Calculated properties

r2SCAN+rVV10 run on ordered In0.75Al0.25As in P-43m, B interstitial defect (B_i), ordered phase of the alloy finished: distance from the B atom to its nearest neighbour, As (charge +3) = 2.08 Å, distance from the B atom to its nearest neighbour, As (charge +1) = 1.85 Å